DFT results

At the DFT-r2SCAN level, Pd4Au5 (space group I4/mmm) shows a nearest-neighbour Pd–Au distance of 2.82 Å and a shortest Au–Au bond length of 2.83 Å. According to DFT-r2SCAN, tetragonal Mg₅Pd₄Al₄ (space group No. 87) has a bulk modulus B of 86 GPa. According to r2SCAN+rVV10, triclinic C₁₁H₁₃CuN₅O₄ (space group No. 2) has an energy above the hull (EAH) of 170 meV atom⁻¹, a cohesion energy of 4.87 eV atom⁻¹ and a calculated density of 1.84 g/cm^3. At the DFT-r2SCAN level, SrCa10Mg2 (space group Fmmm) shows a total magnetic moment per atom of 0.1 μ_B/atom. At the DFT-r2SCAN level, Sc2NiAl (space group P4/mmm) shows a mean Bader charge on scandium atoms of 1.41 e, a mean Bader charge on nickel atoms of -1.64 e and a mean Bader charge on aluminum atoms of -1.19 e. At the DFT-r2SCAN level, Ba2PdAu3Sn4 (space group P-4m2) shows a nearest-neighbour Au–Sn distance of 2.74 Å, a nearest-neighbour Pd–Sn distance of 2.74 Å and a nearest-neighbour Ba–Pd distance of 3.63 Å. At the DFT-r2SCAN level, orthorhombic Pt₂PdGe (space group No. 69) shows a Pt 5d projected DOS at the Fermi level (states/eV per Pt atom) of 0.18, a Pd 4d projected DOS at the Fermi level (states/eV per Pd atom) of 0.10, a Ge 4s projected DOS at the Fermi level (states/eV per Ge atom) of 0.014 and a Ge 4p projected DOS at the Fermi level (states/eV per Ge atom) of 0.060. According to DFT-r2SCAN, rhombohedral Ba₄Zn₃ (space group No. 166) has a 5p orbital population per Ba atom (occupied states) of 6.0, a centroid of the occupied Ba 5p PDOS (EF = 0) of -14.35 eV, a 3d orbital population per Zn atom (occupied states) of 10 and a centroid of the occupied Zn 3d PDOS (EF = 0) of -7.22 eV. According to DFT-HSE06, CaCuMgF6 (space group P-31c) has a theoretical lowest direct bandgap of 4.49 eV. According to r2SCAN+rVV10, C12H9FN2O (space group Cc) has a mean Bader charge on carbon atoms of 0.28 e, a mean Bader charge on hydrogen atoms of 0.14 e, a mean Bader charge on oxygen atoms of -1.23 e, a mean Bader charge on nitrogen atoms of -1.33 e and a mean Bader charge on fluorine atoms of -0.70 e. According to DFT-HSE06, rhombohedral Li₈LuO₆ (space group No. 148) has a magnitude of the largest O magnetic moment within atomic spheres of 0.15 Bohr magnetons. According to DFT-HSE06, monoclinic Ca₂Cr₂O₇ (space group No. 12) has a magnitude of the largest Cr magnetic moment within atomic spheres of 0.78 Bohr magnetons. At the r2SCAN+rVV10 level, Tl3DyAc2Te6 (space group C2/m) shows a me* of 0.67 m₀. According to r2SCAN+rVV10, tetragonal La₂GeSe (space group No. 123) has a 5d orbital population per La atom (occupied states) of 2.0, a 4f orbital population per La atom (occupied states) of 0.1, a centroid of the occupied La 4f PDOS (EF = 0) of -1.75 eV, a 4s orbital population per Ge atom (occupied states) of 1.4, a centroid of the occupied Ge 4s PDOS (EF = 0) of -7.40 eV and a 4p orbital population per Ge atom (occupied states) of 3.0. At the DFT-r2SCAN level, orthorhombic Mg₅WIr₆ (space group No. 71) shows a density of electronic states at εF of 0.31 per eV per atom. According to DFT-HSE06, monoclinic Pt₂O₂F₃ (space group No. 15) has a magnitude of the largest Pt magnetic moment within atomic spheres of 0.32 Bohr magnetons.